First-principles data

With DFT (PBE), we obtain for the (100) face of CrFe4 [C2/m, #12] (17.2 Å film) (remark: doubtful) a DOS near EF (about ±0.2 eV) of 0.820 states/eV per atom, a spin polarisation near the Fermi level of 18.28 % and a largest local spin magnetic moment μ_spin of 2.638 μ_B.
Calculations on the (11-20) face of L11 PtPd [R-3m, #166] (8.4 Å film) with DFT (r2SCAN) yield a work function Φ of 5.1 eV.
Calculations on YMnAl [P4/nmm, #129] with DFT (LDA) yield a net spin moment of 0.7 μ_B/atom.
With SCAN, we obtain for a neutral N monovacancy (next to 6 Hf) in ordered Hf0.8Ti0.2N [C2/m, #12] (30-atom cell, from the pure elements) (remark: doubtful: it includes the strain energy of another functional's geometry) a formation enthalpy of 3.8 eV.